r2SCAN+rVV10 predicts that IrCdRbCl6 in P312, No. 149 has a ΔE_f of -1.33 eV atom⁻¹.

r2SCAN+U gives LaCeAs2O8 in I-4m2, No. 119 a magnetic moment of 0.08 μB per atom.

r2SCAN+rVV10 predicts that RbPuGeTe3 in P21/m has a magnitude of the Ge quadrupole coupling constant of 33.0 MHz and a highest Ge NQR frequency of 5.42 MHz.

DFT (r2SCAN) predicts that Pd6LiSi4 in P-6m2, No. 187 has an avg. Bader charge (Li) of 0.89 e, an avg. Bader charge (Pd) of -0.57 e and an avg. Bader charge (Si) of 0.63 e.

r2SCAN+U shifted to the HSE06 gap predicts that Fe17O18 in P-1 has a n(589 nm) at 41° from the b axis of 1.51, a RI at 589 nm (27° from the c axis) of 2.30 and a RI at 589 nm (vibration direction 31° from a) of 2.40.

DFT (r2SCAN) predicts that FeMn2Ge5 in P-4n2, No. 118 has a bulk modulus B of 85 GPa.

DFT (r2SCAN) gives Sn4PdLa in Cmcm, No. 63 a ΔE_f of -0.52 eV atom⁻¹.

DFT (r2SCAN) gives TaRhPt2 in Amm2 an ω_p of 1.96 eV, an rms Fermi velocity ⟨v_F²⟩^(1/2) of 2.68 ×10⁵ m/s, a ρλ of 42.5 ×10⁻¹⁶ Ω m², a lowest Drude plasma frequency of 1.80 eV, an ω_p,max of 2.07 eV and a product of bulk resistivity and mean free path (ρ_0λ) along the optimal axis of 41.1 ×10⁻¹⁶ Ω m².